Mg2Hg8SeS9 (space group P1); a fit to the RPA's screening (on r²SCAN's bands); range-separation parameter of the model dielectric function 1.25 Å⁻¹
CuZnGa2Si3BN8 (space group No. 7); a fit to the RPA's screening (on r²SCAN's bands); range-separation parameter of the model dielectric function 1.46 Å⁻¹
Zn15SiSe6S10 (space group R3m); a fit to the RPA's screening (on r²SCAN's bands); range-separation parameter of the model dielectric function 1.24 Å⁻¹
sodium lanthanum titanate (space group No. 155); a fit to the RPA's screening (on r²SCAN's bands); range-separation parameter of the model dielectric function 1.42 Å⁻¹
Sr2AgAsTe (space group No. 194); a fit to the RPA's screening (on r²SCAN's bands); range-separation parameter of the model dielectric function 1.19 Å⁻¹
CaMgInSiAs (space group P3m1); a fit to the RPA's screening (on r²SCAN's bands); range-separation parameter of the model dielectric function 1.18 Å⁻¹
Si2BP (space group I-42d); a fit to the RPA's screening (on r²SCAN's bands); range-separation parameter of the model dielectric function 1.32 Å⁻¹
AgMg2InS4 (space group Cm); a fit to the RPA's screening (on r²SCAN's bands); range-separation parameter of the model dielectric function 1.21 Å⁻¹
Tl2HgCdInTa3O14 (space group C2/m); a fit to the RPA's screening (on r²SCAN's bands); range-separation parameter of the model dielectric function 1.37 Å⁻¹
NaMgAl13Te20 (space group P1); a fit to the RPA's screening (on r²SCAN's bands); range-separation parameter of the model dielectric function 1.13 Å⁻¹
InSb3O6(PO4)2 (space group No. 1); a fit to the RPA's screening (on r²SCAN's bands); range-separation parameter of the model dielectric function 1.42 Å⁻¹
ordered Mg0.75Zn0.25Te (space group No. 215); a fit to the RPA's screening (on r²SCAN's bands); range-separation parameter of the model dielectric function 1.11 Å⁻¹